Computed values

monoclinic HfO2 in P21/c, S on O's site next to a vacancy of O, charge -1, spin 1/2, on the O site with 3 Hf at a mean 2.08 Å and the O site with 3 Hf at a mean 2.08 Å, about C1 symmetry, nucleus: Hf with 6 O at 2.03 to 2.30 Å and 1 S at 3.32 Å, 3.87 Å from the atom with the most spin by DD-PBE0 on HSE06 geometries (remark: hardly checked against measurements for such a metal; this charge is never the stable one; the orbital term is left out, and may be large; the isotropic part lacks core polarization) -> ¹⁷⁷Hf Fermi contact hyperfine interaction -26.6 MHz, axial part (A∥ − A_iso)/2 of the ¹⁷⁷Hf hyperfine tensor -1.07 MHz
SiO2(101) (α-cristobalite, 4.9 single silanols/nm²), band of the antisymmetric deformation of CH3 bonded to O (6 modes per cell) at the reacting site after the step O-H* + Si(nPr)(OMe)3 → O-Si(OMe)3* + C3H8, 1.6 nm² surface cell by r²SCAN+rVV10 (remark: such values missed their lab check in r2SCAN+rVV10; the product may have lower forms) -> harmonic frequency ω of the band's lowest-frequency mode 1480 cm-1, highest harmonic normal-mode frequency within the band 1497 cm-1